Calculated properties

Calculations on Cd2(SO4)(OH)2 in C2/c with r2SCAN yield an avg. Bader vol. (Cd) of 15.3 Å^3, an avg. Bader vol. (H) of 2.2 Å^3, an avg. Bader vol. (S) of 3.5 Å^3 and an avg. Bader vol. (O) of 15.3 Å^3.
Calculations on tetragonal GaNi2Zn in P4/mmm with r2SCAN yield an avg. Bader vol. (Ni) of 12.1 Å^3, an avg. Bader vol. (Zn) of 11.3 Å^3 and an avg. Bader vol. (Ga) of 11.6 Å^3.
Calculations on tetragonal F8Li2Pu in I4/mmm with r2SCAN+U yield an avg. Bader vol. (Li) of 3.4 Å^3, an avg. Bader vol. (Pu) of 12.9 Å^3 and an avg. Bader vol. (F) of 14.0 Å^3.
Calculations on hexagonal Rh12Si7Sr2 in P-6 with r2SCAN yield an avg. Bader vol. (Sr) of 15.8 Å^3, an avg. Bader vol. (Rh) of 17.3 Å^3 and an avg. Bader vol. (Si) of 11.1 Å^3.
Calculations on Pd3Pt2 in I4/mmm with r2SCAN yield an avg. Bader vol. (Pd) of 14.3 Å^3 and an avg. Bader vol. (Pt) of 16.3 Å^3.
With r2SCAN, we obtain for trigonal Co8MgNb3 in P3m1 an avg. Bader vol. (Mg) of 5.2 Å^3, an avg. Bader vol. (Nb) of 14.8 Å^3 and an avg. Bader vol. (Co) of 13.3 Å^3.
Calculations on orthorhombic Ni5Pd in Pmmn with r2SCAN yield an avg. Bader vol. (Ni) of 10.7 Å^3 and an avg. Bader vol. (Pd) of 14.6 Å^3.
With r2SCAN+rVV10, we obtain for tetragonal Cl8CsKTl2 in I-4 an avg. Bader vol. (Cs) of 35.8 Å^3, an avg. Bader vol. (K) of 21.7 Å^3, an avg. Bader vol. (Tl) of 20.7 Å^3 and an avg. Bader vol. (Cl) of 34.2 Å^3.
Calculations on PdAg8Au3 in P2/m with r2SCAN yield an avg. Bader vol. (Pd) of 17.2 Å^3, an avg. Bader vol. (Ag) of 16.3 Å^3 and an avg. Bader vol. (Au) of 19.2 Å^3.
With r2SCAN, we obtain for orthorhombic Ag2O10UW2 in Pnma an avg. Bader vol. (Ag) of 18.4 Å^3, an avg. Bader vol. (U) of 14.3 Å^3, an avg. Bader vol. (W) of 9.0 Å^3 and an avg. Bader vol. (O) of 13.3 Å^3.
With r2SCAN+rVV10, we obtain for monoclinic F8O2ReSb in P2_1/c an avg. Bader vol. (Re) of 9.3 Å^3, an avg. Bader vol. (Sb) of 8.2 Å^3, an avg. Bader vol. (O) of 14.9 Å^3 and an avg. Bader vol. (F) of 14.1 Å^3.
With r2SCAN, we obtain for tetragonal Ag2BaInMg in I-4m2 an avg. Bader vol. (Ba) of 28.8 Å^3, an avg. Bader vol. (Mg) of 9.8 Å^3, an avg. Bader vol. (Ag) of 32.0 Å^3 and an avg. Bader vol. (In) of 30.4 Å^3.
Calculations on La2AgZn3Sn4 in P-4m2 with r2SCAN yield an avg. Bader vol. (La) of 25.1 Å^3, an avg. Bader vol. (Ag) of 22.5 Å^3, an avg. Bader vol. (Zn) of 18.0 Å^3 and an avg. Bader vol. (Sn) of 27.9 Å^3.
With r2SCAN+U, we obtain for HfV2O6 in C2/m an avg. Bader vol. (Hf) of 10.3 Å^3, an avg. Bader vol. (V) of 7.8 Å^3 and an avg. Bader vol. (O) of 15.5 Å^3.
Calculations on monoclinic Ga3NiSc3 in C2/m with r2SCAN yield an avg. Bader vol. (Sc) of 12.2 Å^3, an avg. Bader vol. (Ni) of 18.5 Å^3 and an avg. Bader vol. (Ga) of 24.0 Å^3.
Calculations on trigonal Ca4H2O5 in P-3m1 with r2SCAN+rVV10 yield an avg. Bader vol. (Ca) of 11.6 Å^3, an avg. Bader vol. (O) of 16.4 Å^3 and an avg. Bader vol. (H) of 2.3 Å^3.
With r2SCAN, we obtain for orthorhombic Co4La3P4 in Immm an avg. Bader vol. (La) of 19.9 Å^3, an avg. Bader vol. (Co) of 13.4 Å^3 and an avg. Bader vol. (P) of 18.7 Å^3.
With r2SCAN, we obtain for Y2Pt3GaAl4 in P-4m2 an avg. Bader vol. (Y) of 15.8 Å^3, an avg. Bader vol. (Pt) of 33.6 Å^3, an avg. Bader vol. (Ga) of 21.3 Å^3 and an avg. Bader vol. (Al) of 7.6 Å^3.
With r2SCAN+rVV10, we obtain for monoclinic PdPtTe4 in P2/m an avg. Bader vol. (Pd) of 18.5 Å^3, an avg. Bader vol. (Pt) of 20.9 Å^3 and an avg. Bader vol. (Te) of 27.2 Å^3.
With r2SCAN+rVV10, we obtain for orthorhombic LaSb3Ti in Pbcm an avg. Bader vol. (La) of 23.3 Å^3, an avg. Bader vol. (Ti) of 11.7 Å^3 and an avg. Bader vol. (Sb) of 32.6 Å^3.
With r2SCAN+U, we obtain for tetragonal Cu2NiO4 in I4_1/a an avg. Bader vol. (Cu) of 8.5 Å^3, an avg. Bader vol. (Ni) of 8.9 Å^3 and an avg. Bader vol. (O) of 10.3 Å^3.
Calculations on hexagonal GaInO7Zn4 in P6_3/mmc with r2SCAN yield an avg. Bader vol. (Zn) of 10.5 Å^3, an avg. Bader vol. (In) of 11.7 Å^3, an avg. Bader vol. (Ga) of 7.8 Å^3 and an avg. Bader vol. (O) of 13.0 Å^3.
Calculations on orthorhombic Al3MoTi2 in Cmmm with r2SCAN yield an avg. Bader vol. (Ti) of 11.7 Å^3, an avg. Bader vol. (Mo) of 22.7 Å^3 and an avg. Bader vol. (Al) of 15.8 Å^3.
Calculations on rhombohedral CoNi2O6Te in R3 with r2SCAN+U yield an avg. Bader vol. (Ni) of 8.9 Å^3, an avg. Bader vol. (Co) of 9.3 Å^3, an avg. Bader vol. (Te) of 8.7 Å^3 and an avg. Bader vol. (O) of 11.6 Å^3.
With r2SCAN, we obtain for Y2Sc2Si2O in I4/mmm an avg. Bader vol. (Y) of 17.5 Å^3, an avg. Bader vol. (Sc) of 10.8 Å^3, an avg. Bader vol. (Si) of 34.2 Å^3 and an avg. Bader vol. (O) of 11.9 Å^3.
Calculations on Ca4NiCu in C2/c with r2SCAN yield an avg. Bader vol. (Ca) of 19.6 Å^3, an avg. Bader vol. (Ni) of 40.1 Å^3 and an avg. Bader vol. (Cu) of 50.7 Å^3.
Calculations on rhombohedral GaSe8Ti3V in R3m with r2SCAN yield an avg. Bader vol. (Ga) of 15.0 Å^3, an avg. Bader vol. (Ti) of 10.0 Å^3, an avg. Bader vol. (V) of 11.1 Å^3 and an avg. Bader vol. (Se) of 28.6 Å^3.
Calculations on tetragonal Rh2Si2Zr in I4/mmm with r2SCAN yield an avg. Bader vol. (Zr) of 14.3 Å^3, an avg. Bader vol. (Rh) of 17.8 Å^3 and an avg. Bader vol. (Si) of 13.1 Å^3.
Calculations on cubic B12BaSc in Fm-3m with r2SCAN yield an avg. Bader vol. (Ba) of 20.8 Å^3, an avg. Bader vol. (Sc) of 13.1 Å^3 and an avg. Bader vol. (B) of 9.2 Å^3.
Calculations on Hf5In3B in P63/mcm with r2SCAN yield an avg. Bader vol. (Hf) of 16.5 Å^3, an avg. Bader vol. (In) of 27.3 Å^3 and an avg. Bader vol. (B) of 15.4 Å^3.
Calculations on monoclinic C8H12Cl2O4 in P2_1/c with r2SCAN+rVV10 yield an avg. Bader vol. (C) of 7.3 Å^3, an avg. Bader vol. (H) of 6.1 Å^3, an avg. Bader vol. (O) of 15.1 Å^3 and an avg. Bader vol. (Cl) of 30.1 Å^3.
Calculations on hexagonal Mg14MnSb in P-6m2 with r2SCAN yield an avg. Bader vol. (Mg) of 13.4 Å^3, an avg. Bader vol. (Mn) of 56.7 Å^3 and an avg. Bader vol. (Sb) of 50.3 Å^3.